Calculated properties

Task: estimate the HSE06 result for tin on the indium site (SnIn) in CuPt-ordered In$_{0.5}$Ga$_{0.5}$P [R3m, no. 160].
Answer: charge-state transition level (+1/0) referenced to the VBM 1.47 eV and charge-state transition level (+1/0) under the CBM 0.01 eV

Q: What does HSE06 give for Zr on Y's site in YZnPO [R-3m]?
A: The charge-state transition level (+1/0) referenced to the VBM is 1.64 eV, the charge-state transition level (+1/0) under the CBM is 0.41 eV, the charge-state transition level (0/-1) referenced to the VBM is 1.71 eV and the charge-state transition level (0/-1) under the CBM is 0.33 eV.

Task: estimate the r²SCAN result for the (010) surface plane of PbSr$_2$O$_4$ [Pbam, no. 55] (terminated by O over Sr, from the bulk band edges).
Answer: VBM depth below vacuum 4.58 eV

Q: What does r²SCAN give for the (112) surface plane of Tl$_3$B$_3$S$_{10}$ [P-1, no. 2] (terminated by 2 S over 2 S and S)?
A: The displacement of surface sulfur atoms away from the middle of the slab is -0.05 Å.

Task: estimate the r²SCAN result for the (100) surface of CdZn3Se4 [P-43m] (ending in half a plane of Zn over 2 Se).
Answer: specific surface energy 0.52 J m⁻²

Q: What does r2SCAN+rVV10 with HSE06 band edges give for interstitial In in Ba3In2P4 [C2/c] (remark: further charges may be stable)?
A: The number of unpaired electrons in the +3 charge state is 0.00, the number of unpaired electrons in the +1 charge state is 0.00, the number of unpaired electrons in the 0 charge state is 1 and the number of unpaired electrons in the -1 charge state is 0.00.

Q: What does HSE06 give for the (10-10) surface plane of hexagonal antiperovskite BiBa$_3$N (terminated by Bi over Ba, from the bulk band edges)?
A: The VBM depth below vacuum is 3.38 eV.

Task: estimate the r2SCAN with HSE06 band edges result for a samarium-on-rubidium antisite defect (SmRb) in Mo$_2$SmRbO$_8$ [Pbcn, no. 60] (remark: further charges may be stable; 4f levels left out).
Answer: charge-state transition level (+2/+1) referenced to the VBM 4.23 eV, charge-state transition level (+2/+1) under the CBM 0.88 eV, charge-state transition level (+1/-1) referenced to the VBM 4.43 eV, charge-state transition level (+1/-1) under the CBM 0.68 eV, charge-state transition level (-1/-2) referenced to the VBM 4.54 eV and charge-state transition level (-1/-2) under the CBM 0.57 eV

Task: estimate the r²SCAN result for a neutral O vacancy in Ba2Si3O8 [P21/c] (site 4e at 0.5 0.65 0.71, O-rich).
Answer: energy of formation 5.54 eV

Q: What does r²SCAN give for the (100) surface plane of In$_2$CdS$_4$ [Fd-3m, no. 227] (terminated by half a plane of Cd over 2 S, from the bulk band edges)?
A: The VBM depth below vacuum is 6.41 eV.

Task: estimate the HSE06 result for the (100) surface of Tl2CdGeTe4 [I-42m] (ending in 2 Te over Tl2CdGe, from the bulk band edges).
Answer: electron affinity (EA) 4.65 eV

Task: estimate the r2SCAN with HSE06 band edges result for SrCaNF [R3m].
Answer: p-type doping limit above the VBM 0.99 eV and n-type pinning energy below the conduction band minimum 0.81 eV

Q: What does r²SCAN give for the (111) surface plane of CoMn [Pm-3m, no. 221] (terminated by Co over Mn)?
A: The work function is 4.00 eV.

Q: What does r2SCAN with HSE06 band edges give for oxygen on the phosphorus site (OP) in BeSiAsP [Cc, no. 9]?
A: The charge-state transition level (+1/0) referenced to the VBM is 1.04 eV, the charge-state transition level (+1/0) under the CBM is 0.67 eV, the charge-state transition level (0/-1) referenced to the VBM is 1.25 eV and the charge-state transition level (0/-1) under the CBM is 0.46 eV.

Q: What does r²SCAN give for an isolated Ga impurity in Ru$_2$Si [Pnma, no. 62] (remark: it replaces Si; with a chemical potential of -1.32 eV for the replaced atom)?
A: The dissolution energy from the elemental solute is -0.16 eV.

Q: What does r2SCAN+rVV10 give for the (100) surface plane of InYBa$_2$Te$_5$ [Cmc2$_1$, no. 36] (terminated by half a plane of InYBa2Te5 over InYBa2Te5)?
A: The displacement of surface barium atoms away from the middle of the slab is -0.18 Å, the displacement of surface yttrium atoms away from the middle of the slab is -0.56 Å and the displacement of surface indium atoms away from the middle of the slab is -0.31 Å.